First-principles data

Compound  System  Functional  Result
the intermediate in the aqueous cleavage of the Ga-N bond of Ga(OH)2(H2O)-NH2 (a cluster model of GaN) by HCl  3 further explicit waters, etchant at 1 mol/L, its parts already together, a path on which the metal first binds the new group; at this point: with the bond whole and a new group other than water on the metal  ωB97M-V/SMD//B3LYP-D4  Ga-N WBO (bond to leaving group) 0.50; partial charge on the central Ga from IAO population analysis 1.23 e; net atomic charge of the leaving N from IAO population analysis -0.79 e; Wiberg bond index (WBI) for the new Ga-Cl bond 0.84
TS2 for cleavage of the Ga–N bond of the GaN model cluster Ga(OH)$_{2}$(H$_{2}$O)-NH$_{2}$ by HF in water  3 further explicit waters, etchant at 1 mol/L, a path on which the metal first binds the new group; at this point: Ga-N breaks  ωB97M-V/SMD//B3LYP-D4  Ga-N WBO (bond to leaving group) 0.09; partial charge on the central Ga from IAO population analysis 1.41 e; net atomic charge of the leaving N from IAO population analysis -0.84 e
the first transition state in the aqueous cleavage of the Ga-N bond of Ga(OH)2(H2O)-NHGa(OH)2(H2O) (a cluster model of GaN) by HF with H3O⁺  3 further explicit waters, etchant at 1 mol/L, its parts already together, a path on which the metal first binds the new group; at this point: Ga-F forms  ωB97M-V/SMD//B3LYP-D4  Ga-N WBO (bond to leaving group) 0.56; partial charge on the central Ga from IAO population analysis 1.40 e; net atomic charge of the leaving N from IAO population analysis -0.94 e; Wiberg bond order of the Ga–F bond being formed 0.14
first saddle point on the reaction path for Ga–N bond rupture by NH$_{3}$ in water-solvated Ga(OH)$_{2}$(H$_{2}$O)-NHGa(OH)$_{2}$(H$_{2}$O) (cluster model for GaN)  3 further explicit waters, etchant at 1 mol/L, a path on which the metal first binds the new group; at this point: Ga-N forms  ωB97M-V/SMD//B3LYP-D4  Ga-N WBO (bond to leaving group) 0.51; partial charge on the central Ga from IAO population analysis 1.32 e; net atomic charge of the leaving N from IAO population analysis -0.95 e; Wiberg bond order of the Ga–N bond being formed 0.10
TS2 of the aqueous Ga(OH)$_{2}$(H$_{2}$O)-NHGa(OH)$_{2}$(H$_{2}$O) + Cl⁻ reaction (Ga–N cleavage, cluster model of GaN)  3 further explicit waters, etchant at 1 mol/L, a path on which the metal first binds the new group; at this point: Ga-N breaks  ωB97M-V/SMD//B3LYP-D4  Ga-N WBO (bond to leaving group) 0.11; partial charge on the central Ga from IAO population analysis 1.18 e; net atomic charge of the leaving N from IAO population analysis -0.99 e
reaction intermediate for cleavage of the Ga–N bond in GaCl$_{2}$(H$_{2}$O)-NH$_{2}$ (GaN cluster model) by HCl in aqueous solution  3 further explicit waters, etchant at 1 mol/L, its parts already together, a path on which the metal first binds the new group; at this point: with the bond whole and a new group other than water on the metal  ωB97M-V/SMD//B3LYP-D4  Ga-N WBO (bond to leaving group) 0.51; partial charge on the central Ga from IAO population analysis 0.91 e; net atomic charge of the leaving N from IAO population analysis -0.79 e
the intermediate in the aqueous cleavage of the Ga-N bond of Ga(OH)2(H2O)-NHGa(OH)2(H2O) (a cluster model of GaN) by HF with H3O⁺  3 further explicit waters, etchant at 1 mol/L, its parts already together, a path on which the metal first binds the new group; at this point: with the bond whole and a new group other than water on the metal  ωB97M-V/SMD//B3LYP-D4  Ga-N WBO (bond to leaving group) 0.56; partial charge on the central Ga from IAO population analysis 1.42 e; net atomic charge of the leaving N from IAO population analysis -0.95 e; Wiberg bond index (WBI) for the new Ga-F bond 0.59
first saddle point on the reaction path for Ga–N bond rupture by HBr in water-solvated Ga(OH)$_{2}$(H$_{2}$O)-NHGa(OH)$_{2}$(H$_{2}$O) (cluster model for GaN)  3 further explicit waters, etchant at 1 mol/L, its parts already together, a path on which the metal first binds the new group; at this point: Ga-Br forms  ωB97M-V/SMD//B3LYP-D4  Ga-N WBO (bond to leaving group) 0.54; partial charge on the central Ga from IAO population analysis 1.29 e; net atomic charge of the leaving N from IAO population analysis -0.95 e; Wiberg bond order of the Ga–Br bond being formed 0.25